## IrAl$_2$(110) surface in Fm$\bar{3}$m
r²SCAN results
surface energy per unit area: 1.6 J/m²

## ordered Sc$_{0.5}$Al$_{0.5}$NbN$_2$(10$\bar{1}$0) surface in P$\bar{3}$m1
r²SCAN results
surface energy per unit area: 2.3 J/m²

## Nb$_3$Cr$_3$C(111) surface in Fd$\bar{3}$m, spin-unpolarized
r²SCAN results
surface energy per unit area: 2.8 J/m²

## HfNbMn$_4$(11$\bar{2}$0) surface in P6$_3$mc
r²SCAN results
surface energy per unit area: 2.2 J/m²

## SiB5C in C2/m, (10-1) surface
r²SCAN results
surface energy per unit area: 2.8 J/m²

## Ba2Si(BF4)2F6 in C2/m, (001) surface
r²SCAN results
surface energy per unit area: 0.2 J/m²

## MgMnCo$_3$Ge(20$\bar{2}$3) surface in P6$_3$mc
r2SCAN+rVV10 results
surface energy per unit area: 2.1 J/m²

## TaCoAs$_2$(201) surface in Pnma, spin-unpolarized
GGA-PBEsol results
surface energy per unit area: 1.1 J/m²

## Cr$_2$NiIr$_3$(11$\bar{2}$0) surface in P$\bar{6}$2m
r²SCAN results
surface energy per unit area: 2.5 J/m²

## CaMgRe2O6 in Pmc21, (021) surface
r²SCAN results
remark: may be polar
surface energy per unit area: 1.5 J/m²

## Mg$_2$SiO$_4$ (magnesium orthosilicate) in Pbam, (101)-oriented surface
r²SCAN results
surface energy per unit area: 1.2 J/m²

## chalcopyrite zinc tin arsenide(101) surface
r2SCAN+rVV10 results
remark: may be polar
surface energy per unit area: 0.9 J/m²

## Cr2Mn3H5 in C2/m, (21-1) surface
r²SCAN results
surface energy per unit area: 1.4 J/m²

## Ca$_2$RuNbO$_7$(110) surface in Ima2
r²SCAN results
remark: may be polar
surface energy per unit area: 1.2 J/m²

## LaAlTcO5 in C2/c, (110) surface
r²SCAN results
surface energy per unit area: 1.3 J/m²

## MgAuAs(111) surface in Pnma
r2SCAN+rVV10 results
surface energy per unit area: 0.6 J/m²

## MgPtTe in F-43m, (331) surface
r2SCAN+rVV10 results
surface energy per unit area: 0.9 J/m²

## W$_4$Tc(01$\bar{1}$5) surface in R$\bar{3}$m
r²SCAN results
surface energy per unit area: 3.3 J/m²

## Sr$_2$Th$_4$H$_{13}$(0001) surface in P3m1
r²SCAN results
surface energy per unit area: 0.6 J/m²

## NiAlBO4 in No. 62, (010) slab
r²SCAN results
surface energy per unit area: 1.4 J/m²

## V2SiS4 in Fd-3m, (111) surface
r²SCAN results
remark: may be polar
surface energy per unit area: 0.9 J/m²

## BeB$_2$O$_4$(210) surface in Pna2$_1$
r²SCAN results
surface energy per unit area: 1.2 J/m²

## LiZn2ScS4 in Pmn21, (120) surface
r2SCAN+rVV10 results
surface energy per unit area: 0.6 J/m²

## WRe$_2$C$_2$(20$\bar{2}$1) surface in P6$_3$/mmc
r²SCAN results
surface energy per unit area: 3.8 J/m²

## Cs$_2$CuInCl$_6$(211) surface in Fm$\bar{3}$m
r²SCAN results
surface energy per unit area: 0.2 J/m²

## BaCr$_2$S$_5$(100) surface in Fd$\bar{3}$m
r²SCAN results
surface energy per unit area: 0.3 J/m²

## chalcopyrite ZnGeSb$_2$(213) surface
r²SCAN results
remark: may be polar
surface energy per unit area: 0.7 J/m²

## Co$_3$Zn(100) surface in Fm$\bar{3}$m, another cut of the same face
r²SCAN results
surface energy per unit area: 2.2 J/m²

## beta-chromium phosphate(011) surface
r2SCAN+U results
surface energy per unit area: 1.2 J/m²

## HBO$_2$ (metaboric acid) in P2$_1$2$_1$2$_1$, (101)-oriented surface
r2SCAN+rVV10 results
surface energy per unit area: 0.5 J/m²

## BiTiOsO$_6$(210) surface in Pna2$_1$
r²SCAN results
surface energy per unit area: 1.0 J/m²

## Ti$_3$V$_2$Os$_3$(21$\bar{3}$1) surface in R$\bar{3}$m
r²SCAN results
surface energy per unit area: 3.1 J/m²